Simulation summary

TiTaCo3Ir (R3m) | GGA-PBEsol | average volume per atom: 13 Å³ per atom
tetragonal AuRh<sub>8</sub> (I4/mmm), (001) biaxial strain, ε = -2% | r²SCAN | average volume per atom: 14 Å³ per atom
trigonal Pt<sub>3</sub>NbS<sub>3</sub>Se<sub>5</sub> (P3m1) | r²SCAN | DOS near E<sub>F</sub> (about ±0.4 eV): 0.293 states/eV per atom
Pd3Bi2Se2 (C2/m), -0.75% uniaxial strain along [001] | vdW-DF | average volume per atom: 24 Å³ per atom
Li2GeO3 (Imm2) | HSE | formation energy from the elements: -2.0 eV atom⁻¹
monoclinic ordered In<sub>0.5</sub>Al<sub>0.5</sub>S (C2/c), in the InAlSe<sub>2</sub> lattice | vdW-DF-C09 | calculated smallest direct gap: 0.696 eV
monoclinic Nb<sub>4</sub>Ta<sub>2</sub>As<sub>3</sub>N<sub>3</sub> (Cm) | PET-OMAD-S (machine-learned potential) | B<sub>0</sub>: 228 GPa
Fe2Co2Al3Si (P4/mmm), +2% uniaxial strain along [001], other dimensions held | r²SCAN | DOS near E<sub>F</sub> (about ±0.2 eV): 0.612 states/eV per atom | spin polarization near the Fermi level: -40.41 % | maximum spin magnetic moment on a single atom: 0.532 μB